DFT results

Crystal  Theory  Remark  Activation barrier from the adsorbed reactant [eV]
the reaction COH* → CO* + H* on Ir(100)  r2SCAN+rVV10//rev-vdW-DF2  the same calculation in rev-vdW-DF2 missed its lab check  0.91